PET-OMat-S (machine-learned potential) gives MnCo₃Ga₄ (P4/mmm) a B_0 of 148 GPa.

PBEsol gives Ca₆Mg₂O (Fm-3m) a B_0 of 30 GPa.

PET-MAD-S 1.6+D3(BJ) (machine-learned potential) gives Hf3TiS5Se3 (Cm) a B_0 of 36 GPa.

PET-OMat-S (machine-learned potential) predicts that Cu₂Sn₂As₃Sb (C2) has a B_0 of 55 GPa.

PET-OMat-S+D3(BJ) (machine-learned potential) predicts that ZrSn2S5Se (Cm) has a B_0 of 32 GPa.

PET-MAD-S 1.6 (machine-learned potential) predicts that Hf₂ZrTi₃N₆ (Cm) has a B_0 of 228 GPa.

HSE06 gives MnCoSi₂ (C2/m) a B_0 of 262 GPa.

PBEsol gives SrSc₄Zn₅ (P4/mmm) a B_0 of 68 GPa.

PBEsol gives Pt₅Zn (P4/mmm) a B_0 of 257 GPa.

PET-OMAD-S (machine-learned potential) gives MgTe (magnesium telluride) (Cmc2₁) a B_0 of 36 GPa.

MACE-MPA-0+D3(BJ) (machine-learned potential) predicts that CsCdInP₂ (C2/m) has a B_0 of 30 GPa.

PET-OMAD-S (machine-learned potential) predicts that Cd₂HgSe₂Te (P3m1) has a B_0 of 46 GPa.

PET-MAD-S 1.6 (machine-learned potential) predicts that Ag2HgSiS3Te (Cm) has a B_0 of 47 GPa.

MACE-MPA-0 (machine-learned potential) predicts that BaCa₂Mg₂Sn₂ (R-3m) has a B_0 of 26 GPa.

PBEsol predicts that Zr₄PdAg (P4/mmm) has a B_0 of 124 GPa.

PBEsol predicts that In₃PAs₂ (Pm) has a B_0 of 59 GPa.

HSE06 gives LiCdInSe₃ (P1) a B_0 of 37 GPa.

PBEsol predicts that La₂NSeF (C2/m) has a B_0 of 63 GPa.

SevenNet-l3i5 (machine-learned potential) gives Sc₃Ag₂RhGe₃ (Amm2) a B_0 of 110 GPa.

PBEsol gives Ba₃InSb₂O₉ (P-3m1) a B_0 of 140 GPa.

LDA gives TeS₂ (tellurium disulfide) (C2) a B_0 of 33 GPa.

PBEsol gives MgCdZnS3 (P63mc) a B_0 of 64 GPa.

PET-OMat-S (machine-learned potential) gives MoRu₂Co (P-6m2) a B_0 of 227 GPa.

PBEsol gives Mo₂CSi (P-6m2) a B_0 of 275 GPa.

PET-OMat-S (machine-learned potential) predicts that HfZr₂Ru₃Co₃Al₃ (Imm2) has a B_0 of 180 GPa.

r2SCAN predicts that YLuInSc₃Pd₆ (Imm2) has a B_0 of 114 GPa.

EAM (force field) gives Ta₂Ni₃PdAu₂ (C222) a B_0 of 169 GPa.

SevenNet-l3i5 (machine-learned potential) predicts that Cs₂K₂CdAs₂ (R-3m) has a B_0 of 13 GPa.

r2SCAN gives InAl₂GaP₂Sb₂ (P1) a B_0 of 66 GPa.

MACE-MPA-0 (machine-learned potential) gives CoNiAgAl₃ (I4/mmm) a B_0 of 135 GPa.

MACE-MPA-0 (machine-learned potential) gives La₃ZnCd₂Ga₉ (F222) a B_0 of 65 GPa.

PBEsol predicts that Cd2Hg2S3Se (Pm) has a B_0 of 58 GPa.